Computed values

crystal, system, theory, remark, result
"Si0.5Ge0.5(100)-(2×1), with one H on each dimer atom", "etch step F2(g) → F (on a further Si) + F (on its neighbour Ge and the site's own Ge), with the surface's Ge-Ge (the named bond) parted (the first reaction of F2 near the Ge-Ge back bond of (*Ge)2(*SiH)GeH), lateral cell area of 1.22 nm²", rev-vdW-DF2//r2SCAN+rVV10, not checked against measurements; one random arrangement of the alloy, reaction energy relative to the separated reactants -5.00 eV
otherwise H-passivated Si(001)-2×1 surface with rebonded SB steps, "reaction Br* + H* → HBr(g) (recombinative desorption) at two neighbouring rebonded atoms at a step's foot (Si-Br and Si-H), 4.73 nm² slab cell", HSE06-D3(BJ)//r2SCAN+rVV10, not checked against measurements, "energy of reaction to the separated products 3.28 eV; reaction energy, final state = products on the surface before desorption 2.92 eV; product desorption energy 0.36 eV"
WOF* dissociation to WF* + O* at the (110) surface of tungsten, -, r2SCAN+rVV10//rev-vdW-DF2, this method puts whole depositions too far uphill, "reaction energy E_rxn, non-interacting separate adsorbates -0.24 eV"
a-SiO2 with 4.1 OH/nm², "reaction O-H* + (O)2Zr(NMe2)2* → (O)3Zr(NMe2)* + HNMe2 (later ligand exchange; following O-H* + Zr(NMe2)4 → O-Zr(NMe2)3* + HNMe2 and then O-H* + O-Zr(NMe2)3* → (O)2Zr(NMe2)2* + HNMe2; the grafted Zr is bonded to two O of the surface), 1.45 nm² slab cell", r2SCAN+rVV10, not checked against measurements; one patch of a glass that a learned potential made, reaction energy to infinitely separated products (best site among those sampled) 0.04 eV
splitting of chemisorbed CH2N into adsorbed HCN and a hydrogen adatom on Al-terminated Al3Ta(110), -, optB88-vdW//rev-vdW-DF2, not checked against measurements, "reaction energy E_rxn, non-interacting separate adsorbates 0.98 eV"
surface reaction Al(CH3)2Cl_ads → Al(CH3)Cl_ads + CH3_ads over Ni(111), -, r2SCAN+rVV10//rev-vdW-DF2, this method puts whole depositions too far uphill; a bond is so stretched that an adsorbate may be little more than its pieces; a pose with a barely broken bond is lower, "reaction energy E_rxn, non-interacting separate adsorbates -0.39 eV"
"SiCl4(ads) → SiCl3(ads) + Cl(ads) on Si-terminated RhSi(011) (MnP type, axes b < a < c)", -, RPBE//rev-vdW-DF2, not checked against measurements, "reaction energy E_rxn, non-interacting separate adsorbates -0.91 eV"
a-HfO2 (6.7 OH/nm²), "reaction O-H* + HfCpCl3 → O-Hf(C5H5)Cl2* + HCl (HfCpCl3 = trichloro(cyclopentadienyl)hafnium) at a full inhibitor layer of bis(dimethylamino)dimethylsilane (bound by SiMe2(NMe2)2 + H* → SiC4H12N* + C2H7N; 1.7 per nm²), lateral cell area: 1.19 nm²", rev-vdW-DF2//r2SCAN+rVV10, not checked against measurements; one patch of a glass that a learned potential made, ΔE_rxn (separated reactants → separated products) 1.02 eV
bare Mo(110), "reaction ZnEt2 → C4H9Zn* + H* (by C-H scission; ZnEt2 = diethylzinc) at a full inhibitor layer of (dimethylamino)trimethylsilane (bound by SiMe3(NMe2) → SiC5H14N* + ½ H2; 2.0 per nm²), 1.54 nm² cell", r2SCAN+rVV10, "not checked against measurements; other bonds change too; the inhibitors move aside, over an unknown barrier", "ΔE, separated reactants → adsorbed products -2.92 eV"
bare (111) face of platinum, "reaction MoCl5 → MoCl5* (between the inhibitors) at a full inhibitor layer of trimethoxy(propyl)silane (bound by Si(nPr)(OMe)3 → SiC6H15O3* + ½ H2; 1.8 per nm²), lateral cell area: 1.67 nm²", r2SCAN+rVV10, "not checked against measurements; the inhibitors move aside, over an unknown barrier", "ΔE, separated reactants → adsorbed products -1.88 eV"
the reaction SiIOC(CH3)(CHC(CH3)(O))* → SiOC(CH3)(CHC(CH3)(O))* + I* on Ni/Si-terminated NiSi(111), -, rev-vdW-DF2, not checked against measurements; the surface itself rearranges, "reaction energy E_rxn, non-interacting separate adsorbates -0.38 eV"
elementary step CH3C(O)CHC(CH2)O* + O* → CH2C(O)CHC(CH2)O* + OH* on Ru(10-11), -, optB88-vdW//rev-vdW-DF2, not checked against measurements, "reaction energy E_rxn, non-interacting separate adsorbates 0.13 eV"
step c-[CH(SiI3)CHCHCHCH](ad) → c-[CH(SiI2)CHCHCHCH](ad) + I(ad) on the Si-terminated (011) facet of IrSi (b < a < c), -, rev-vdW-DF2, not checked against measurements, "reaction energy E_rxn, non-interacting separate adsorbates -2.18 eV"
the reaction cyclo[CCCH2CHCCCHCH2]* → CCHCH2CCCH2CHC* on Rh(211), -, optB88-vdW//rev-vdW-DF2, not checked against measurements, "reaction energy E_rxn, non-interacting separate adsorbates -0.29 eV"
hydrogen transfer from adsorbed CH3NH to the N-terminated ε-TaN(10-11) surface to form adsorbed CH3N, -, r2SCAN+rVV10//rev-vdW-DF2, not checked against measurements, "reaction energy E_rxn, non-interacting separate adsorbates -0.75 eV"
the reaction Al(N(CH3)2)Br* → Al(N(CH3)2)* + Br* on Al-terminated Al3Ti(110), -, rev-vdW-DF2, this method puts whole depositions too far uphill, "reaction energy E_rxn, non-interacting separate adsorbates 0.84 eV"